1. monoclinic HfO2(-111) hydroxylated to 2.3 bridged and 2.3 terminal OH groups/nm², surface Hf atom (bonded to 6 O and H; 1.6 Å below the adsorbate-free surface's top heavy atom; one of 2 alike) beside intact adsorbed Si2H6, coverage 0.76 per nm²: PBEsol ΔSCF on r²SCAN+rVV10 geometries (remark: its lab check passed, but had no case like this; its calibration, in a metal, may not carry over; less sure for a transition metal in a compound) Hf 4f7/2 XPS binding energy referred to the vacuum level of the surface before adsorption and calibrated to a single measured peak 20.98 eV